Simulation summary

[DFT (r2SCAN)] RbLaPbF6 [P3]: ΔH_f = -3.5 eV per atom